Computed values

Within HSE06+SOC, CB electrons in Li8N2Se in #109 is found to have a Seebeck coefficient at 900 K (doping 1e+18 per cm³) of -513 μV/K, a Seebeck coefficient at 900 K (doping 1e+19 per cm³) of -318 μV/K and a Seebeck coefficient at 900 K (doping 1e+20 per cm³) of -155 μV/K.
CB electrons in Sr2CrN3 (strontium chromium nitride) in #2 was studied in r2SCAN+SOC (remark: The undoped crystal's own electrons and holes change the coefficient by 10 μV/K or more up to 10¹⁹ per cm³ at 900 K, and the second set's often at heavier doping and lower temperature too. Those values hang on the gap, and on giving electrons and holes the same relaxation time. r2SCAN usually makes a gap too narrow. HSE06 gives these bands a gap of 1.94 eV), where its Seebeck coefficient at 900 K (doping 1e+18 per cm³) equals -434 μV/K, its Seebeck coefficient at 900 K (doping 1e+19 per cm³) equals -510 μV/K, its Seebeck coefficient at 900 K (doping 1e+20 per cm³) equals -347 μV/K and its Seebeck coefficient at 900 K (doping 1e+21 per cm³) equals -154 μV/K.